crystal, space group, theory, remark, "energy of mixing ΔE_mix (reference states: GaInSbAs and GaAlSbAs, both in space group Pmm2) [meV atom⁻¹]"
Ga3Al2InSb3As3, P1, DFT-HSE06, doubtful: it includes the strain energy of another functional's geometry, 0.787